Calculated properties

tetragonal ordered Cd₀.₇₅Mg₀.₂₅Se in I4̄2m, No. 121 by PET-OMAD-S (machine-learned potential) → formation energy -0.73 eV/atom
orthorhombic BiSnHgAs in I2₁2₁2₁, No. 24 by DFT-HSE06 → formation energy 0.04 eV/atom